DFT results

At the HSE06+D3(BJ) level, HfZrSnSe6 [R3] shows a ΔH_mix relative to HfSn2Se6 (R-3) and HfZr2Se6 (R-3) of 27.34 meV atom⁻¹.